Calculated properties

We ran HSE06 on r2SCAN geometries on a Ga atom (bonded to 5 O at 1.90 to 2.23 Å) in amorphous In-Ga-O with In:Ga = 2:1 (no defects, quench #2) (remark: such values missed their lab check; a learned potential made the glass) and found that its ⁷¹Ga NMR quadrupolar coupling parameter C_Q is 9.9 MHz.
We ran HSE06 on r2SCAN geometries on a Ga atom (bonded to 4 O; 2.77 Å from the defect) at interstitial H (charge -1; as a hydroxyl; nearest metals In at 2.5 Å, In at 2.7 Å, Ga at 2.8 Å, In at 2.8 Å and In at 2.9 Å) in amorphous In-Ga-Zn oxide (In:Ga:Zn = 2:2:1) (remark: such values missed their lab check; a learned potential made the glass; metals trap two of the electrons, and in HSE06 such forms are almost never as stable as charge +1) and found that its ⁷¹Ga NMR quadrupolar coupling parameter C_Q is -18.8 MHz.
When a Ga atom (bonded to 5 O at 1.83 to 2.12 Å) in amorphous In-Ga-O with In:Ga = 1:1 (no defects, quench #2) is calculated with HSE06 on r2SCAN geometries (remark: such values missed their lab check; a learned potential made the glass), the ⁷¹Ga NMR quadrupolar coupling parameter C_Q is -25.3 MHz.
We ran HSE06 on r2SCAN geometries on a Ga atom (bonded to 4 O at 1.84 to 1.87 Å) (the higher in coupling of 2 such) in a-InGaZnO4 at a low density of 5.53 g/cm³ (no defects, quench #4) (remark: such values missed their lab check; a learned potential made the glass; the sign means little, as η is near 1) and found that its ⁷¹Ga NMR quadrupolar coupling parameter C_Q is -10.8 MHz.